DFT results

compound & system & theory & remark & ²H quadrupole coupling constant C_Q [MHz] & EFG asymmetry parameter η \\
\hline
amorphous In2O3 & H atom (neighbours In at 1.88 Å (which has 4 O); nearest O at 2.59 and 2.74 Å) at interstitial H (charge -1; as H on metal; nearest metals In at 1.9 Å, In at 2.7 Å, In at 2.9 Å, In at 3.1 Å and In at 3.2 Å) & HSE06 on r²SCAN geometries & such values missed their lab check, which had only other elements; a learned potential made the glass; usually not the lowest form at this charge & 0.036 & 0.21 \\